Computed values

r2SCAN+rVV10 gives a Cl atom (bonded to Hf of the surface) of reacted HCl (split into Cl (on Hf) and H (on O)) on HfO2 (amorphous, 6.7 surface OH per nm²) (θ = 0.84 nm⁻²) (remark: one small patch, and a learned potential made the glass; other products may be lower) a r(Cl_ads–Hf_surf) of 2.53 angstrom and a z coordinate relative to the highest non-hydrogen atom of the slab without adsorbate of 0.9 angstrom. transition-state theory on rev-vdW-DF2//r2SCAN+rVV10 predicts that tricarbonyl(2,3-dimethylbutadiene)ruthenium adsorbed on SiOCH model surface of methylated a-SiO2 (2.8 Si-CH3/nm², 1.4 OH/nm²) (slab cell with a surface area of 1.45 nm²) (remark: not checked against measurements; one patch of a glass that a learned potential made; the slab may have a lower form) has a log10 of the molecular desorption rate constant in s⁻¹ at 150 °C of 12.9. transition-state theory on optB88-vdW//r2SCAN+rVV10 (no better than guessing on published processes) predicts that the initial uptake of (1-ethyl-1,4-cyclohexadiene)(ethylbenzene)ruthenium with no inhibitor on bare Ru(0001) versus amorphous Ta2O5 with 4.7 OH per nm² (precursor at 10 Pa) (remark: r2SCAN+rVV10 missed its lab check on sticking probabilities; first steps on ideal surfaces, not a film's selectivity; one patch of a glass that a learned potential made; the limits are for a further step that takes 1 s or no time; the slab has a lower form; this approach missed its lab check on selectivity; uptake on Ru(0001) may be too high; uptake on Ta2O5 may be too low) has a lower limit of log10 r_uptake(Ru(0001)) − log10 r_uptake(Ta2O5) at 150 °C of 0.0, a lower limit of log10 r_uptake(Ru(0001)) − log10 r_uptake(Ta2O5) at 250 °C of 0.0, a lower limit of log10 r_uptake(Ru(0001)) − log10 r_uptake(Ta2O5) at 350 °C of 0.0, an upper estimate of log10 of the uptake rate on Ru(0001) relative to Ta2O5 at 150 °C of 6.9, an upper estimate of log10 of the uptake rate on Ru(0001) relative to Ta2O5 at 250 °C of 9.3 and an upper estimate of log10 of the uptake rate on Ru(0001) relative to Ta2O5 at 350 °C of 11.0. DFT-r2SCAN predicts that Pd at the bcc Mo Σ13 (510)[001] symmetric tilt boundary (on a Mo site at a distance of 1.3 Å from the grain boundary plane, 1 solute atom per 0.76 nm² of boundary) (remark: this method missed its lab check) has a solute segregation energy, referenced to a substitutional site in bulk Mo (negative values favour segregation) of -0.90 eV. DFT-HSE06 predicts that an O vacancy in amorphous Ga-Zn oxide (Ga:Zn = 5:1) (174-atom sample no. 3, Fermi level at the conduction band minimum, against ½O2) (remark: a learned potential made the glass; not checked against measurements; corrected for the glass's own relaxation) has a minimum formation energy among the sites for charge +2 of 3.14 eV. r2SCAN-D4//ωB97X-D3(BJ) predicts that the BCl3···CH3CH(CH3)OH precursor complex on the gas-phase protolysis pathway to BCl2OCH(CH3)2 + HCl (in the singlet electronic state) (remark: not checked against measurements) has a relative enthalpy ΔH at 298 K (isolated reactants taken as zero) of -54.7 kJ/mol. RPBE predicts that In at the Cu(111)/Ta2N(0001) coincidence interface (trigonal Ta2N, Ta-terminated) (one solute per 0.72 nm² of interface, lattice-matched at 13:9 surface cells with a 13.9° twist, mismatch strain of -1.2% and -1.2% taken up by Ta2N) (remark: not checked against measurements; an idealized interface, with no sites tried inside the Ta2N) has a segregation energy at the most stable site, relative to a substitutional site in bulk Cu (negative = favorable segregation) of -0.32 eV. r2SCAN+rVV10 gives a surface Ir atom (bonded to 9 Ir, and to Cl of the adsorbate; level with the adsorbate-free surface's top heavy atom; one of 2 alike) beside intact adsorbed BCl3 on bare Ir(111) (coverage 0.98 per nm²) (remark: at best metastable, as a reacted form is lower) a minimum bond distance r_min(Ir–Ir) of 2.67 angstrom, a longest Ir–Ir bond length of 2.80 angstrom and a d(Ir–Cl_ads) of 2.42 angstrom. HSE06 (relaxed in HSE06) predicts that N_O in a-InGaZnO4 (cooling rate 270 K/ps) (O site, originally CN = 4 with r(Zn–O) = 1.87, 1.98 Å and r(In–O) = 2.08, 2.22 Å) (remark: a learned potential made the glass; not checked against measurements, and a related check on crystals missed; one site in one model) has an E_CBM - E(0/−) of 1.02 eV and an E(0/−) - E_VBM of 1.38 eV. rev-vdW-DF2//r2SCAN+rVV10 predicts that the reaction Cl* + H* → HCl(g) (recombinative desorption) at neighbouring atoms of two dimers in one row (Si-Cl and Si-H) on otherwise bare Si(001)-2×1 with one Sn atom paired with the first atom in its dimer (lateral cell area of 2.36 nm²) (remark: not checked against measurements) has a ΔE to the non-interacting products (reaction energy) of 2.49 eV. B2GP-PLYP-D3(BJ)//ωB97X-D3(BJ) gives gaseous MnBr2 (name: manganese dibromide) (remark: not checked against measurements; spin-contaminated) an electron affinity (vertical) of 1.33 eV, an adiabatic EA of 1.36 eV and an E(neutral) − E(anion) at the anion's equilibrium geometry of 1.37 eV. PBEsol ΔSCF on r2SCAN+rVV10 geometries gives a Ga atom (bonded to 3 C, and to 2 Ni of the surface) of intact adsorbed GaMe3 on bare NiSi(010), in the setting Pnma, whose b is the shortest axis (coverage 0.89 per nm²) (remark: not checked against measurements; the thin slab distorts; the surface is metastable, as it has a lower form; at best metastable, as a reacted form is lower) a core-level Ga 2p3/2 binding-energy shift (relative to Ga bonded to 3 C in gaseous GaMe3, after adding the adsorbate-free surface's work function) of -2.21 eV.